Calculated properties

A surface Ir atom (bonded to 9 Ir, and to Ti of the adsorbate; level with the adsorbate-free surface's top heavy atom) beside intact adsorbed Ti(OMe)4 on Ir(111) (clean surface) (adsorbed at an areal density of 0.98/nm²) was studied in r²SCAN ΔSCF on r²SCAN+rVV10 geometries (remark: its lab check passed, but had no case like this), where its Ir 4f7/2 core-level binding energy relative to EF (calibrated against one experimental peak) equals 60.41 eV, its iridium 4f7/2 core-electron binding energy shift (ΔCEBE) from the same level in the substrate equals -0.39 eV, its ΔBE_initial(Ir 4f7/2) vs. substrate peak equals -0.57 eV and its Ir 4f7/2 XPS shift due to final-state effects, measured from the substrate's own peak equals 0.18 eV.